Relaxed structures from a DFT study of the aqueous cleavage of the Si-O bond of SiF-O at a corner of the cube Si8O12, whose other corners bear H (a cluster model of SiO2) by HF; 3 further explicit waters

They can include metastable forms and fragments. Learned potentials proposed many of the starting structures.

The reactants' complex (2 F, 14 H, 15 O and 8 Si atoms, singlet), relaxed in B3LYP-D4 in a continuum of water:
39
pbc="F F F"
F 1.431 0.242 3.103
Si 1.22 0.159 1.528
O 2.674 0.191 0.835
Si 3.609 0.08 -0.507
O 3.256 -1.316 -1.266
Si 2.147 -2.232 -2.041
O 1.531 -1.375 -3.284
Si 0.648 -0.109 -3.811
O 1.402 1.274 -3.388
Si 2.115 2.208 -2.26
O 3.255 1.334 -1.485
O 0.992 2.682 -1.173
Si -0.248 2.3 -0.189
O -1.306 1.365 -0.993
Si -1.704 -0.031 -1.737
O -0.821 -0.154 -3.104
O -1.342 -1.287 -0.762
Si -0.229 -2.164 0.038
O 0.949 -2.603 -1.001
O 0.445 -1.213 1.193
O 0.342 1.443 1.084
F -2.754 -1.995 2.165
O -1.855 1.464 3.347
O -1.463 -1.101 3.998
O -3.519 0.55 1.352
H 5.018 0.112 -0.131
H 2.776 -3.452 -2.538
H 0.504 -0.173 -5.262
H 2.726 3.377 -2.886
H -0.899 3.508 0.306
H -3.126 -0.042 -2.063
H -0.816 -3.353 0.638
H -2.208 -1.655 2.961
H -1.068 1.848 2.93
H -2.462 1.248 2.597
H -1.874 -1.285 4.858
H -1.545 -0.114 3.858
H -3.34 -0.398 1.52
H -4.457 0.667 1.566

The products' complex (2 F, 14 H, 15 O and 8 Si atoms, singlet), relaxed in B3LYP-D4 in a continuum of water:
39
pbc="F F F"
F 3.931 0.349 -0.278
Si 2.372 0.157 -0.573
O 1.811 -0.988 0.392
Si 1.317 -1.46 1.885
O 1.491 -0.196 2.894
Si 1.155 1.331 3.359
O -0.422 1.436 3.754
Si -1.961 1.196 3.262
O -2.14 -0.369 2.841
Si -1.838 -1.574 1.784
O -0.239 -1.902 1.797
O -2.279 -1.104 0.294
Si -2.126 -0.164 -1.03
O -2.222 1.406 -0.587
Si -1.951 2.631 0.445
O -2.257 2.14 1.969
O -0.388 3.091 0.339
Si 1.19 2.805 0.573
O 1.461 2.334 2.108
O 1.646 1.573 -0.415
O -0.675 -0.503 -1.681
F 2.315 -0.32 -2.084
O -0.14 -0.065 -4.215
O 0.337 -3.08 -1.789
O 0.906 -2.58 -4.447
H 2.133 -2.585 2.333
H 1.982 1.699 4.504
H -2.88 1.529 4.347
H -2.585 -2.768 2.173
H -3.235 -0.439 -1.951
H -2.809 3.765 0.11
H 1.968 4.001 0.266
H 1.862 -2.62 -4.602
H -0.467 -0.246 -2.63
H 0.303 -0.932 -4.401
H 1.126 -3.145 -1.231
H -0.011 -2.173 -1.63
H 0.786 -2.84 -3.5
H 0.534 0.611 -4.383

An intermediate (2 F, 14 H, 15 O and 8 Si atoms, singlet), relaxed in B3LYP-D4 in a continuum of water:
39
pbc="F F F"
F -3.243 -1.938 -0.6
Si -2.025 -0.847 -0.525
O -1.045 -1.914 0.38
Si -0.593 -3.205 1.194
O -0.274 -2.748 2.746
Si 0.319 -1.385 3.423
O 1.892 -1.232 3.007
Si 2.977 -0.93 1.828
O 2.885 -2.087 0.687
Si 2.019 -3.041 -0.318
O 0.814 -3.75 0.528
O 1.4 -2.128 -1.517
Si 0.68 -0.743 -1.998
O 1.329 0.505 -1.161
Si 1.624 1.361 0.186
O 2.627 0.514 1.152
O 0.222 1.65 0.983
Si -1.056 0.972 1.775
O -0.5 -0.088 2.877
O -2.038 0.31 0.675
O -0.923 -0.747 -1.771
F -3.075 0.213 -1.463
O -1.248 3.938 -0.199
O -0.152 2.468 -3.669
O -2.188 2.527 -2.111
H -1.555 -4.309 1.227
H 0.206 -1.471 4.877
H 4.322 -0.894 2.395
H 2.889 -4.071 -0.881
H 0.96 -0.558 -3.422
H 2.237 2.642 -0.159
H -1.769 2.041 2.475
H 0.686 2.389 -3.183
H -1.89 4.289 0.439
H -0.626 3.399 0.324
H -1.384 2.427 -2.739
H -0.127 1.766 -4.339
H -2.515 1.618 -1.834
H -1.863 3.056 -1.291

An intermediate (2 F, 14 H, 15 O and 8 Si atoms, singlet), relaxed in B3LYP-D4 in a continuum of water:
39
pbc="F F F"
F 3.336 0.596 -0.127
Si 1.813 0.401 -0.76
O 1.425 -0.922 0.13
Si 1.361 -1.414 1.691
O 1.623 -0.14 2.668
Si 1.136 1.271 3.328
O -0.463 1.195 3.628
Si -2.024 1.014 3.196
O -2.239 -0.493 2.606
Si -1.689 -1.599 1.54
O -0.149 -1.987 1.93
O -1.693 -0.946 0.049
Si -1.529 0.152 -1.132
O -1.899 1.619 -0.543
Si -1.981 2.776 0.601
O -2.384 2.093 2.027
O -0.513 3.478 0.745
Si 1.063 3.044 0.775
O 1.428 2.47 2.261
O 1.244 1.855 -0.315
O 0.037 0.132 -1.687
F 2.377 0.181 -2.254
O 0.1 -0.23 -4.164
O 0.501 -3.229 -1.456
O 0.471 -2.868 -4.167
H 2.338 -2.466 1.957
H 1.87 1.523 4.564
H -2.894 1.221 4.349
H -2.53 -2.791 1.585
H -2.398 -0.171 -2.264
H -2.977 3.78 0.236
H 1.9 4.202 0.473
H -0.291 -3.358 -4.512
H 0.118 0.005 -2.733
H 0.25 -1.215 -4.257
H 1.129 -3.914 -1.18
H 0.802 -2.42 -1.004
H 0.476 -3.044 -3.192
H 0.858 0.197 -4.593
